Simulation summary

Within DFT-r2SCAN, Y₃ZrRh₄ (P4/mmm) is found to have a cell length a of 3.350 Å and a cell parameter along the c axis of 13.84 Å.